Within PBE, ZrTi2O in Cmmm is found to have a density of states within about 0.4 eV of the Fermi level of 0.759 states/eV per atom.
Within PBE, Co replacing Ni (CoNi) (site 2 of 3) in Ni3PtSi4 in P4mm (16.7% Co doping) is found to have a density of states within about 0.4 eV of the Fermi level of 0.227 states/eV per atom.
O replacing C (OC) (next to 3 Nb and 2 Ta) in ordered Ta0.5Nb0.5C in P-6m2 (12.5% O doping) was studied in optB88-vdW, where its density of states within about 0.4 eV of the Fermi level equals 0.470 states/eV per atom.
Within SCAN, SnPtSSe3 in P3m1 is found to have a density of states within about 0.4 eV of the Fermi level of 0.136 states/eV per atom.
Within LDA, S replacing P (SP) in CuCaP in P63/mmc (substitution level 1/8) is found to have a density of states within about 0.4 eV of the Fermi level of 0.309 states/eV per atom.
Within rVV10, TaNbS4 in P-6m2 (remark: doubtful) is found to have a density of states within about 0.4 eV of the Fermi level of 0.673 states/eV per atom.
Within r²SCAN, Pt (platinum) in Fm-3m (remark: doubtful) is found to have a density of states within about 0.4 eV of the Fermi level of 1.445 states/eV per atom.
Within r²SCAN, FeNi3B4 in Pm is found to have a density of states within about 0.4 eV of the Fermi level of 0.318 states/eV per atom, a spin polarisation near the Fermi level of -9.03 % and a largest spin moment on one atom of 1.646 μB.
Within r²SCAN, Sr replacing La (SrLa) in alpha-ThSi2-type lanthanum disilicide (substitution level 1/10) is found to have a density of states within about 0.4 eV of the Fermi level of 0.411 states/eV per atom.
Within PBE, Al substituting for Ru in RuO2 in P42/mnm (1 in 8) is found to have a density of states within about 0.4 eV of the Fermi level of 0.683 states/eV per atom.
Neutral antisite Pt on the Zn sublattice (PtZn) in L12 ZnPt3 in Pm-3m (32-site supercell) was studied in PBEsol, where its density of states within about 0.4 eV of the Fermi level equals 0.822 states/eV per atom.
Au replacing Li (AuLi) in SnPd2Li in Fm-3m (substitution level 1/8) was studied in AM05, where its density of states within about 0.4 eV of the Fermi level equals 0.416 states/eV per atom.
W3Mo3B2P2 in Amm2 was studied in PBE, where its density of states within about 0.4 eV of the Fermi level equals 0.560 states/eV per atom.
1T-ZrTe2 in P-3m1 was studied in PBE+D3(BJ), where its density of states within about 0.4 eV of the Fermi level equals 0.341 states/eV per atom.
Within PBE, a neutral vacancy on the Ni sublattice (VNi) in Cu3Au-type Ni3Mn (32-site supercell) is found to have a density of states within about 0.4 eV of the Fermi level of 1.074 states/eV per atom, a spin polarisation near the Fermi level of -4.98 %, a net spin moment of the cell of 39.54 μB and a largest spin moment on one atom of 3.292 μB.
Within PBEsol, Zn replacing Co (ZnCo) in B2 FeCo (substitution level 1/16) (remark: doubtful) is found to have a density of states within about 0.4 eV of the Fermi level of 0.809 states/eV per atom and a spin polarisation near the Fermi level of -60.43 %.
ordered Hf0.75Zr0.25N in Pm-3m was studied in PBE, where its density of states within about 0.4 eV of the Fermi level equals 0.291 states/eV per atom.
Within PBE, Ni replacing Ag (NiAg) in Al2AgPd4Li in R-3m (substitution level 1/4) is found to have a density of states within about 0.4 eV of the Fermi level of 0.422 states/eV per atom.
W replacing Ta (WTa) in ordered Ta0.5Nb0.5P in Pmm2 (substitution level 1/8) was studied in PBE, where its density of states within about 0.4 eV of the Fermi level equals 0.214 states/eV per atom.
Neutral antisite Au on the Na sublattice (AuNa) (next to 4 Na and 4 Sn) in SnAuNa2 in F-43m (32-site supercell) was studied in WC, where its density of states within about 0.4 eV of the Fermi level equals 0.309 states/eV per atom.
Within r²SCAN, Si replacing Al (SiAl) in ordered BeIr2Ga0.5Al0.5 in R-3m (substitution level 1/4) (remark: doubtful: the average over energy may be far from the value at the Fermi level itself, and can even change the other way) is found to have a density of states within about 0.4 eV of the Fermi level of 0.213 states/eV per atom.
Within r²SCAN, Cu3Co7 in Amm2 is found to have a density of states within about 0.4 eV of the Fermi level of 0.721 states/eV per atom, a spin polarisation near the Fermi level of -62.02 % and a largest spin moment on one atom of 1.916 μB.
Within PBEsol, neutral antisite In on the Ga sublattice (InGa) (next to 4 P) in Ga4In2P3Sb3 in Pmm2 (24-site supercell) is found to have a density of states within about 0.4 eV of the Fermi level of 0.048 states/eV per atom.
Within PBEsol, CoIr2Al3 in P-3m1 (remark: doubtful) is found to have a density of states within about 0.4 eV of the Fermi level of 0.339 states/eV per atom.
Within PBE, a neutral vacancy on the C sublattice (VC) (site 3 of 3) in Ta2Ti2C3 in R3m (28-site supercell) (remark: doubtful: the average over energy may be far from the value at the Fermi level itself, and can even change the other way) is found to have a density of states within about 0.4 eV of the Fermi level of 0.557 states/eV per atom.
ZnCuSTe in R3m was studied in WC, where its density of states within about 0.4 eV of the Fermi level equals 0.385 states/eV per atom.
SnReS2Te2 in Imm2 was studied in PBE, where its density of states within about 0.4 eV of the Fermi level equals 0.401 states/eV per atom.
Within PBEsol, Sn replacing P (SnP) (site 2 of 2) in B6N3AsP2 in Cm (substitution level 1/4) is found to have a density of states within about 0.4 eV of the Fermi level of 0.048 states/eV per atom.
La substituting for Ca in CaIn2 in P63/mmc (1 in 12) was studied in PBEsol, where its density of states within about 0.4 eV of the Fermi level equals 0.249 states/eV per atom.
ZrW3S8 in P-6m2 was studied in GFN1-xTB (tight binding), where its density of states within about 0.4 eV of the Fermi level equals 0.203 states/eV per atom.
Sn replacing Ge (SnGe) (next to 1 Ge, 4 Si and 5 W) in WGeSi in Amm2 (12.5% Sn doping) was studied in PBE, where its density of states within about 0.4 eV of the Fermi level equals 0.210 states/eV per atom.
P substituting for S in NbSSe in R3m (14.3% P) was studied in GFN1-xTB (tight binding), where its density of states within about 0.4 eV of the Fermi level equals 0.908 states/eV per atom.